Calculated properties

PdIrNb₂, (110) film, approx. thickness 8 Å, Ta instead of the outermost Nb / DFT-HSE06 / calculated E_gap 0.00 eV
NbHfLaN₃ [P2₁/m, #11] / DFT-HSE06 / calculated E_gap 0.00 eV
Sn₃Zr₂S₃Se₇ [Cm, #8], sheet, 2 monolayers / r2SCAN+D3(BJ) / calculated E_gap 0.23 eV
SrPdRuGe2 [I-4m2], (100) surface, 8.4 Å film / rMS-RPBEl / calculated E_gap 0.00 eV